DFT results

Q: What does DFT-PBEsol give for LiAu5 (F-43m)?
A: The isotropic Poisson ratio (VRH) is 0.374, the longitudinal sound velocity v<sub>l</sub> (polycrystalline) is 3.333 km/s, the transverse elastic wave velocity in the polycrystal is 1.494 km/s and the Debye temperature from elastic wave velocities is 190.0 K.

Task: estimate the DFT-PBEsol result for zinc-blende aluminum monophosphide.
Answer: isotropic Poisson ratio (VRH) 0.275, empirically estimated Vickers hardness 6.948 GPa, longitudinal sound velocity v<sub>l</sub> (polycrystalline) 7.931 km/s, transverse elastic wave velocity in the polycrystal 4.422 km/s and Debye temperature from elastic wave velocities 536.0 K
As measured, it has a microindentation hardness of 5.5 GPa and a Debye temperature of 687 K (300 K).